Q: What does HSE06+D3(BJ) give for C8H7BrO2 (P-1) (-2% biaxial strain in the (001) plane)?
A: The conduction-band effective mass is 6.40 m₀.

Q: What does SOGGA give for VTaMnGe (F-43m)?
A: The E$_{f}$ is 0.0 eV/atom.

Task: estimate the MACE-MPA-0+D3(BJ) (machine-learned potential) result for AlInCl$_{6}$ (C2/c, monoclinic).
Answer: E$_{f}$ -1.5 eV/atom

Task: estimate the PBE+U result for CoBi$_{2}$CrO$_{6}$ (P$\bar{1}$, triclinic).
Answer: unit cell dimension a 5.518 Å, unit cell dimension b 5.615 Å and c-axis lattice parameter 9.659 Å

Q: What does vdW-DF2 give for CoSn8 (P-62m)?
A: The volume is 31 Å³ per atom.

Task: estimate the optB88-vdW result for In$_{2}$AlPAs$_{2}$ (P3m1, trigonal) (at 3 GPa).
Answer: theoretical smallest direct gap 0.699 eV

Task: estimate the PET-OMat-S (machine-learned potential) result for ZrCoNiZn (F222, orthorhombic) (+1.5% biaxial strain in the (110) plane) (remark: doubtful: it relaxed to a cell whose proportions differ from the given one's by over 8%).
Answer: strain-induced change in total energy 1.829 meV per atom and average in-plane normal stress (+ tensile, − compressive) 1.517 GPa

Q: What does OFR2 give for Hf$_{3}$ZrC$_{2}$ (R$\bar{3}$m, rhombohedral) (remark: doubtful: it includes the strain energy of another functional's geometry)?
A: The E$_{f}$ is -0.8 eV/atom.

Q: What does LDA give for RuSe$_{4}$ (C2/m, monoclinic) (+1.5% biaxial strain in the (001) plane)?
A: The DOS within ~0.2 eV of E$_{F}$ is 0.321 states/eV per atom.

Q: What does r2SCAN+rVV10 give for Ge$_{2}$Ga$_{2}$Te$_{5}$ (P$\bar{3}$m1, trigonal) (-1% biaxial strain in the (0001) plane) (remark: doubtful)?
A: The strain-induced change in total energy is 1.785 meV per atom.

Task: estimate the PBEsol+D3 result for HgIn2Se4 (I-4).
Answer: conduction-band effective mass 0.06 m₀

Task: estimate the PBEsol result for PdRu$_{5}$Ge$_{3}$ (Amm2, orthorhombic).
Answer: E$_{f}$ 0.0 eV/atom

Task: estimate the PBEsol result for Hf3ZrO8 (Pmmm).
Answer: E$_{f}$ -3.6 eV/atom

Task: estimate the WC result for Mn2Cu2N (P4/mmm).
Answer: magnetic moment 1.2 Bohr magnetons per atom

Task: estimate the PBEsol result for Ni$_{3}$Ga (I4/mmm, tetragonal) (-1.5% uniaxial strain along [110]).
Answer: volume 11 Å³ per atom

Task: estimate the r2SCAN result for HfZrO$_{4}$ (Cmmm, orthorhombic).
Answer: harmonic average of the effective mass of holes over crystal directions 1.935 m₀